* Mg₃TiTa₃N₈ (space group R3̄m): DFT (r2SCAN) interband contribution to ε_2 at 0.5 eV 4.3, interband contribution to ε_2 at 0.75 eV 1.6, interband contribution to ε_2 at 1 eV 1.9, interband contribution to ε_2 at 1.25 eV 0.45, interband contribution to ε_2 at 1.5 eV 0.13, interband contribution to ε_2 at 2 eV 0.29